{"compound": "Mn2Ga2Se5", "system": "Ga-site Si (Si_Ga) in a sheet, 12.5% Si doping", "method": "DFT-LDA", "remark": "not the ground state", "average DOS within approximately ±0.4 eV of the Fermi level [states/eV per atom]": 0.355, "spin polarisation near the Fermi level [%]": -17.50, "net magnetic moment of the simulation cell (spin only) [μB]": 37.79, "maximum local spin moment [μB]": 4.108}
{"compound": "CaPt2GaSi", "space_group": "#129", "system": "(100) surface plane, t_film = 8.3 Å", "method": "HSE12s", "workfunction [eV]": 3.94}
{"compound": "HfGe", "space_group": "#225", "system": "neutral O in an interstitial position (O_i), 32-atom supercell", "method": "HLE17", "average DOS within approximately ±0.4 eV of the Fermi level [states/eV per atom]": 0.268}
{"compound": "RbMnI3", "space_group": "#194", "system": "Mn-site Co (Co_Mn), sublattice concentration 1/6", "method": "r2SCAN meta-GGA", "cell length a [Å]": 8.166, "unit cell dimension c [Å]": 6.859, "average distance from the dopant site to its 6 nearest neighbors [Å]": 2.821, "lattice volume change on a per-atom basis [%]": -0.908}
{"compound": "La4CoSb2", "space_group": "#65", "method": "r2SCAN meta-GGA", "formation energy from the elements [eV atom⁻¹]": -0.82}
{"compound": "Co2Ag3Cu", "space_group": "#156", "method": "SevenNet-0 (machine-learned potential)", "average volume per atom [Å³ per atom]": 14.7}
{"compound": "Sc3ZnAl2", "space_group": "#123", "system": "(110) surface plane, t_film = 7.0 Å", "method": "PET-OMat-S (machine-learned potential)", "remark": "doubtful: the cells may differ in a second way, such as a distortion that only some of them made, so their differences needn't come from the stated change", "specific surface energy [J m⁻²]": 1.28}
{"compound": "AgAl7", "space_group": "#225", "system": "Ag-site Li (Li_Ag), sublattice concentration 1/4", "method": "r2SCAN meta-GGA", "ΔE_sub [eV]": -0.38}
{"compound": "Li3SmBi2", "space_group": "#164", "system": "(11-20) surface plane, t_film = 7.0 Å", "method": "GGA-PBEsol", "calculated electronic band gap [eV]": 0.00}
{"compound": "CaPtP", "space_group": "#26", "method": "GGA-PBEsol", "formation energy from the elements [eV atom⁻¹]": -1.17}
{"compound": "InGaB3Sb5", "space_group": "#8", "method": "r2SCAN-L", "calculated electronic band gap [eV]": 0.00}
{"compound": "Hf2ZrNbN4", "space_group": "#187", "method": "HISS", "calculated electronic band gap [eV]": 0.00}
{"compound": "Sc5PtAu4", "space_group": "#123", "system": "(110) surface plane, t_film = 4.7 Å", "method": "r2SCAN meta-GGA", "remark": "doubtful", "average DOS within approximately ±0.2 eV of the Fermi level [states/eV per atom]": 0.916}
{"compound": "TaMnTe2", "space_group": "#14", "method": "rVV10", "average interlayer spacing [Å]": 7.554}
{"compound": "LaNi3Zn2", "space_group": "#63", "system": "(110) surface plane, t_film = 6.1 Å", "method": "vdW-DF3-opt2", "calculated electronic band gap [eV]": 0.00}
{"compound": "ZrTi3Ge2", "space_group": "Fmm2", "method": "PET-OMAD-S (machine-learned potential)", "modulus of rigidity (Hill average) [GPa]": 55.07, "Hill-averaged Young's modulus [GPa]": 143.5, "elastic stiffness coefficient c11 [GPa]": 153.7, "elastic stiffness coefficient c12 [GPa]": 117.9, "elastic stiffness coefficient c13 [GPa]": 76.54, "elastic stiffness coefficient c33 [GPa]": 248.4}